DFT results

BaLiN [I4mm, No. 107] was studied in AM05, where its volume equals 19.1 Å³/atom.

Cu$_2$InAlTe$_2$Se$_2$ [P1, No. 1] was studied in r2SCAN, where its volume equals 25.8 Å³/atom.

Within SG4, CsNaPH [P3m1, No. 156] (at 2 GPa) is found to have a volume of 23.6 Å³/atom.

Within r2SCAN+rVV10, Ge2SSeTe2 [#6] is found to have a volume of 28.5 Å³/atom.

Hf3BN2 [Immm] (-0.75% biaxial strain in the (001) plane) was studied in PBEsol, where its volume equals 12.0 Å³/atom.

K2MgGeO4 [I-4] was studied in r2SCAN+D3(BJ), where its volume equals 15.2 Å³/atom.

FrNaTe [P4/nmm] was studied in PET-MAD-S 1.6 (machine-learned potential), where its volume equals 41.5 Å³/atom.

Within r2SCAN+rVV10, NbP$_2$ [Immm, No. 71] is found to have a volume of 16.2 Å³/atom.